## Be atom inserted into amorphous Ni50Zr50, inserted into the largest voids, then relaxed, average over sites
r²SCAN results
remark: a learned potential made the glass
Be magmom at the transition state of the easiest hop: 0 Bohr magnetons
d_NN(Be) at the saddle point of the lowest-barrier hop: 2.12 Å